Crystal, Symmetry, Case, Theory, Remark, Surface energy [J/m²], expt.
Ti3Nb3Ge2Si, P-62m, "(10-10) surface, 11.8 Å film", HSE12s, doubtful: it includes the strain energy of another functional's geometry, 2.44, -
AlB2-type BaGa2(11-20), -, 17.5 Å thick film, TM, doubtful: it includes the strain energy of another functional's geometry, 0.97, -
W4Rh5Zn, P4/mmm, "(101) surface, 5.4 Å film", DFT-PBEsol, -, 3.15, -
Y3MnAl3Si2(10-10), "P-62m, #189", 17.7 Å thick film, DFT (LDA), not the ground state; doubtful: it includes the strain energy of another functional's geometry, 1.71, -
GdPdSb(10-10), "P63mc, #186", 7.9 Å thick film, DFT-PBEsol, -, 1.36, -
ScZrRuIr(110), "F-43m, #216", 9.1 Å thick film, optB88-vdW, doubtful: it includes the strain energy of another functional's geometry, 2.16, -
Cu2GeSSe2, Cmc21, "(100) surface, 11.5 Å film", r2SCAN+rVV10, -, 0.35, -
Mg3RhCu2In3(10-10), "P-62m, #189", 19.7 Å thick film, BLYP, doubtful: it includes the strain energy of another functional's geometry, 0.57, -
Au4Cu, I4/mmm, "(001) surface, 9.7 Å film", r2SCAN+D4, -, 1.26, Cu0.2Au0.8 (alloy): mean surface energy 1.14 J/m² (1123 K)
MgLaZnIn, F-43m, "(110) surface, 10.2 Å film", DFT (r2SCAN), -, 0.81, -
PdNi2Sn4(110), "C2/m, #12", 7.8 Å thick film, r2SCAN+SOC, doubtful: it includes the strain energy of another functional's geometry, 1.08, -
VRh5(010), "Cmmm, #65", 11.2 Å thick film, SevenNet-l3i5 (machine-learned potential), -, 1.76, -
La2GaAl5, Amm2, "(010) surface, 9.9 Å film", rev-vdW-DF2, doubtful: it includes the strain energy of another functional's geometry, 1.33, -
RuIr4(110), "I4/m, #87", 8.5 Å thick film, optB88-vdW, doubtful: it includes the strain energy of another functional's geometry, 3.45, -
Ti8Nb(001), "I4/mmm, #139", 6.0 Å thick film, PET-MAD-S 1.6 (machine-learned potential), -, 1.84, -
Ir8Pt(101), "I4/mmm, #139", 13.9 Å thick film, MACE-MPA-0 (machine-learned potential), -, 2.80, -